{"formula": "Pb/InSe monolayer with one upper-face Se monovacancy (one Pb atom, no substrate)", "xc": "rev-vdW-DF2 on r2SCAN+rVV10 geometries", "remark": "not checked against measurements; assumes that the spin changes freely", "energy barrier for penetration through the sheet from above, measured from the landing site [eV]": 1.21, "energy barrier for penetration through the sheet from below, measured from the landing site [eV]": 1.34}
{"formula": "one Br atom on free-standing h-BN monolayer with a V_4 pore (one N plus three neighbours removed) whose 6 rim atoms each bond one H", "xc": "r2SCAN+rVV10", "remark": "r2SCAN+rVV10 missed the one such barrier measured; the atom probably desorbs more easily than it passes", "activation energy for crossing the sheet from the site where it lands [eV]": 1.79, "E_pen from the most stable site [eV]": 1.83}